* monoclinic Nb₂O₅(100) grown on pyroxene-type BiGaO₃(010): r2SCAN+rVV10 work of separation W_sep 0.356 J/m², minimum distance across the interface d_min 2.77 Å, dipole potential step across the interface 0.159 eV
* hexagonal SrAg₅(101̄0) grown on hexagonal Tm(101̄0): r2SCAN+rVV10 work of separation W_sep 2.55 J/m², minimum distance across the interface d_min 2.76 Å, contact potential difference (CPD) 0.683 eV
* B1 LiF(100) grown on rhombohedral IrF₃(101̄4): r2SCAN+rVV10 work of separation W_sep 1.31 J/m², minimum distance across the interface d_min 1.79 Å, dipole potential step across the interface -2.47 eV
* trigonal Li₂CeP₂(0001) grown on monoclinic V₂O₅(001): r2SCAN+rVV10 work of separation W_sep 0.801 J/m², minimum distance across the interface d_min 1.85 Å, dipole potential step across the interface -3.68 eV